Calculated properties

SrCa3O4 (space group R-3m)
functional: r2SCAN
crystallographic density Dx: 3.87 g/cm^3
energy relative to competing phases: 21 meV/atom
atomization energy per atom: 5.56 eV atom⁻¹

CaSn2O5 (space group Pbam)
functional: r2SCAN
crystallographic density Dx: 5.62 g/cm^3
energy relative to competing phases: 36 meV/atom
atomization energy per atom: 5.08 eV atom⁻¹

Cu2Al2SeS3 (space group C2)
functional: r2SCAN
crystallographic density Dx: 3.87 g/cm^3
energy relative to competing phases: 5 meV/atom
atomization energy per atom: 4.21 eV atom⁻¹

Ti2WPd (space group P4/mmm)
functional: r2SCAN
crystallographic density Dx: 10.13 g/cm^3
energy relative to competing phases: -4 meV/atom
electronic DOS g(EF): 0.63 per eV per atom

Mg2Rh3Sc (space group P4/mmm)
functional: r2SCAN
crystallographic density Dx: 7.26 g/cm^3
energy relative to competing phases: 16 meV/atom
atomization energy per atom: 4.68 eV atom⁻¹
electronic DOS g(EF): 0.39 per eV per atom

BaCr2O4 (space group Pmmn)
functional: r²SCAN+U
crystallographic density Dx: 5.37 g/cm^3
energy relative to competing phases: -64 meV/atom
expt.: BaCr2O4 (orthorhombic): density 4.9 g/cm³

CrMgS4Sc (space group Imma)
functional: r2SCAN
crystallographic density Dx: 2.93 g/cm^3
energy relative to competing phases: 27 meV/atom
atomization energy per atom: 4.63 eV atom⁻¹

Cu5Ge (space group R32)
functional: PBEsol
crystallographic density Dx: 9.10 g/cm^3
energy relative to competing phases: -4 meV/atom
electronic DOS g(EF): 0.30 per eV per atom

Ga4Sb2SeSn (space group I-42m)
functional: r²SCAN+rVV10
crystallographic density Dx: 5.44 g/cm^3
energy relative to competing phases: 47 meV/atom
atomization energy per atom: 3.21 eV atom⁻¹

GaZr2 (space group I4/mcm)
functional: r2SCAN
crystallographic density Dx: 6.86 g/cm^3
energy relative to competing phases: -13 meV/atom
atomization energy per atom: 5.27 eV atom⁻¹
electronic DOS g(EF): 0.85 per eV per atom

GeS4Tl4 (space group Cc)
functional: r²SCAN+rVV10
crystallographic density Dx: 6.86 g/cm^3
energy relative to competing phases: -27 meV/atom
atomization energy per atom: 3.34 eV atom⁻¹
expt.: GeS4Tl4 (monoclinic): density 6.83 g/cm³ (X-ray density)

ScSn4Tc (space group I4/mcm)
functional: r2SCAN
crystallographic density Dx: 7.70 g/cm^3
energy relative to competing phases: -62 meV/atom
atomization energy per atom: 4.19 eV atom⁻¹
electronic DOS g(EF): 0.18 per eV per atom